a calculation of effective masses (r²SCAN on HSE06's structure, without spin-orbit coupling) run on In2O2(CO3) (Cmcm, #63) finished: mean hole effective mass mh* = 1.72 m0, DOS effective mass of electrons mde = 0.33 m0, electron effective mass in the lightest direction = 0.30 m0, largest principal value of the conduction-band effective mass tensor = 0.41 m0, energy separation to the next conduction band at the CBM = 1.27 eV, hole density-of-states effective mass = 1.80 m0
DFT (r2SCAN) run on Zr2Pt2GaBi (P-4m2, #115) finished: density = 11.06 g/cm³, E_hull (compound itself excluded from the hull) = -26 meV per atom, cohesive energy per atom = 5.61 eV per atom
DD-RSH-CAM with spin-orbit coupling run on beta-NaFeO2-type LiInS2 finished: theoretical DD-RSH-CAM minimum direct gap minus fundamental gap = 0.00 eV
r²SCAN with independent particles and HSE06's gap run on KCa4Ta3S12 (I-42d) finished: ε∞ (IPA) = 4.88, Abbe's number = 11.0, variation of the optical absorption onset with polarisation = 0.07 eV, linear absorption coefficient at a wavelength of 589 nm = 0.00 per μm
r²SCAN+rVV10 run on grumiplucite (Bi2HgS4) (C2/m, #12) (remark: without LO-TO splitting) finished: top zone-centre optical mode = 349 cm-1
r²SCAN+rVV10 run on ThSnTe (I4/mmm) finished: magnetization M = 0.0 μB/atom
r²SCAN+rVV10 run on Sb2Se2S (R-3m) finished: density = 5.50 g/cm³, E_hull (compound itself excluded from the hull) = 24 meV per atom, cohesive energy per atom = 3.09 eV per atom
DFT (r2SCAN) run on La2IrPtP2 (Imm2), no spin finished: density = 9.58 g/cm³, density of states at the Fermi level = 0.405 per eV per atom
hybrid DFT (HSE06) run on KCO2(NO3) (P1, #1) finished: theoretical E_gap = 5.5 eV
DFT-PBEsol run on Ti2O3S (C2, #5) finished: density = 3.41 g/cm³
DFT (r2SCAN) run on Bi2HfWO8 (C2) (remark: without LO-TO splitting) finished: top zone-centre optical mode = 975 cm-1
a learned potential, Reuss's bound at 300 K, on a structure that the potential relaxed and DFT didn't run on Cu3ZnP2 (Pn-3m, #224) finished: Reuss bulk modulus at 300 K from a machine-learning interatomic potential = 109 GPa
DFT (r2SCAN) run on NaBaAs (P-62m, #189) finished: formation energy per atom = -1.1 eV per atom
DFT (r2SCAN) run on VS3 (C2/m, #12) finished: volume = 20 A^3/atom
DFT (r2SCAN) run on TiSiTe (P4/nmm, #129) finished: r2SCAN electron-phonon resistivity at 300 K in the lowest-resistivity direction = 12.03 μΩ-cm, ρ_max/ρ_min over crystal directions in r2SCAN = 15.69, Ziman resistivity ρe-ph at T = 77 K (r²SCAN) = 1.76 μΩ-cm, phonon-limited temperature coefficient of resistivity α (r2SCAN, 300 K) = 0.406 % per K, r2SCAN Drude scattering time τ at 300 K = 25.9 fs, Drude plasma frequency calculated with r2SCAN = 3.29 eV
hybrid DFT (HSE06) run on RbKGe2I6 (R3, #146) finished: theoretical direct band gap = 2.07 eV, theoretical band gap with SOC = 1.93 eV